DFT results

Crystal	Symmetry	Case	Method	Phonon frequency at 50% of cumulative κ_lat (grain size 100 nm) [cm-1]	Phonon frequency at 90% of cumulative κ_lat (grain size 100 nm) [cm-1]
BaO6PV	P2_1/c, monoclinic	T/K = 300	r2SCAN meta-GGA	51	211
MoO4Zr	C2/m, monoclinic	T/K = 300	r2SCAN+U	126	284